compound; space group; system; functional; lowest Cu–Ga antisite pair formation energy [eV]
chalcopyrite CuGaTe2; I-42d; elements: Cu and Ga; r²SCANh; 0.88